compound, symmetry, method, result
tetragonal Hf2Cu2Zn, P4/mbm, r2SCAN meta-GGA, states at the Fermi level per eV per atom of its element (Hf 5d) 1.02; states at the Fermi level per eV per atom of its element (Cu 3d) 0.12; states at the Fermi level per eV per atom of its element (Zn 3d) 0.013
tetragonal TiNbMoPd, P4mm, r2SCAN meta-GGA, reflectance (450 nm) 61 %; reflectance (550 nm) 63 %; reflectance (633 nm) 59 %; reflectance (650 nm) 59 %
tetragonal RhAuBi4, P4/mmm, r²SCAN+rVV10, theoretical band gap 0.00 eV
tetragonal LaAgAsF, P4/nmm, r²SCAN shifted to the HSE06 gap, refractive index at 589 nm (across c) 4.93; refractive index at 589 nm (along c) 4.18
InF, Aem2, r²SCAN+rVV10 shifted to the HSE06 gap, refractive index at 589 nm (along a) 2.74; refractive index at 589 nm (along b) 3.75; refractive index at 589 nm (along c) 3.74
rhombohedral CsRbAuBr, R3m, r²SCAN+SOC, valence spin splitting 29 meV; conduction spin splitting 0.00 meV
Hf3Zr3GeSb2, P-62m, r2SCAN meta-GGA, unscreened plasma energy of free electrons 1.81 eV; least unscreened plasma energy over polarisations 1.74 eV; lowest plasmon 17.59 eV; plasmonic quality −ε1/ε2 at 633 nm 0.18; sunlight absorbed by an opaque piece 44 %; daylight through a 10 nm film 26 %
monoclinic Ca2Hf3S8, C2/m, r2SCAN meta-GGA, bulk modulus 60 GPa